First-principles data

crystal	symmetry	case	theory	remark	result
tetragonal zirconium oxide	P4_2/nmc	Ar_{i} defect	DD-RSH-CAM	a lower state may be missing; the carriers may be the host's own; a further charge may be stable; this method missed its lab check	most positive stable charge 4 e; minimum stable charge state -1 e
hexagonal lanthanum(III) oxide	-	F_{O} defect, site 1a, local environment La: 6, O: 6, mean bond length at the site 2.94 Å	HSE	a lower state may be missing; a further charge may be stable; this method missed its lab check	most positive stable charge 1 e
CuAu-ordered GaAlAs2	P-4m2	Hf on Ga's site, an ordered alloy	r2SCAN with HSE06 band edges	this method missed its lab check	most positive stable charge 1 e; minimum stable charge state 0.00 e
indium monophosphide	-	C_{i} defect	HSE	a lower state may be missing; this method missed its lab check	most positive stable charge 2 e; minimum stable charge state 0.00 e
orthorhombic disilicon dinitride oxide	Cmc2_1	Ga_{Si} defect	HSE	a further charge may be stable; a lower state may be missing; a charge may not be stable; not checked against measurements	most positive stable charge 1 e
2H-molybdenum(IV) selenide	-	La_{Mo} defect	r2SCAN+rVV10 with HSE06 band edges	this method missed its lab check	most positive stable charge 0.00 e
inverse spinel zinc orthostannate	P4122	B-on-Zn substitution, Wyckoff 4a site, 6-fold coordinated by O, mean neighbour distance 2.13 Å	DD-RSH-CAM	a further charge may be stable; this method missed its lab check	most positive stable charge 1 e; minimum stable charge state 0.00 e
GeSi3	P-4m2	Au on Ge's site, an ordered alloy	r2SCAN with HSE06 band edges	this method missed its lab check	most positive stable charge 1 e; minimum stable charge state -1 e
monoclinic Al7BN8	Cm	Cl_{i} defect, atomically ordered alloy	DD-RSH-CAM	a lower state may be missing; a charge may not be stable; the guest may have taken a host atom's site; this method missed its lab check	most positive stable charge 4 e
zinc-blende Ge0.5Si0.5	-	Be_{Si} defect	r2SCAN with HSE06 band edges	a further charge may be stable	most positive stable charge 0.00 e; minimum stable charge state -2 e
α-GeTe	R3m	F on Te's site	r2SCAN+rVV10 with HSE06 band edges	this method missed its lab check	most positive stable charge 1 e; minimum stable charge state -1 e
elemental silicon	-	F_{Si} defect	DD-RSH-CAM	-	most positive stable charge 1 e; minimum stable charge state -1 e
zinc-blende GaAs	F-43m	C on Ga's site	HSE	this method missed its lab check	most positive stable charge 1 e; minimum stable charge state 0.00 e
β-carborundum	-	Al_{C} defect	DD-RSH-CAM	a further charge may be stable; a charge may not be stable; this method missed its lab check	most positive stable charge 5 e
HfO2	Pca21	interstitial Ar	HSE	the carriers may be the host's own; a lower state may be missing; a charge may not be stable; a further charge may be stable; this method missed its lab check	most positive stable charge 4 e
rhombohedral antimony tritelluride	-	F_{i} defect	r2SCAN+rVV10 with HSE06 band edges	a lower state may be missing; this method missed its lab check	most positive stable charge 0.00 e; minimum stable charge state -1 e
rutile MgF2	P42/mnm	Cl on F's site	HSE	a further charge may be stable; the carriers may be the host's own; a charge may not be stable	most positive stable charge 2 e
indium mononitride	-	F_{N} defect	DD-RSH-CAM	a further charge may be stable; this method missed its lab check	most positive stable charge 2 e; minimum stable charge state 0.00 e
WO3	P21/c	C on W's site	HSE	-	most positive stable charge 2 e; minimum stable charge state -2 e
alpha-tellurium(IV) oxide	P4_12_12	Al_{i} defect	r2SCAN with HSE06 band edges	a lower state may be missing; a further charge may be stable	most positive stable charge 3 e; minimum stable charge state 1 e
α-trisilicon tetranitride	-	Hf_{Si} defect, 6c Wyckoff site, 4 N neighbors, mean distance 1.74 Å	r2SCAN with HSE06 band edges	a further charge may be stable	most positive stable charge 0.00 e
rhombohedral IGZO	R3m	La_{Zn} defect	DD-RSH-CAM	a further charge may be stable; this method missed its lab check	most positive stable charge 1 e; minimum stable charge state 0.00 e
rhombohedral YOF	R-3m	Ru on Y's site	r2SCAN with HSE06 band edges	a further charge may be stable	most positive stable charge 3 e; minimum stable charge state -3 e
zinc-blende ZnSe	F-43m	interstitial H	r2SCAN with HSE06 band edges	-	most positive stable charge 1 e; minimum stable charge state -1 e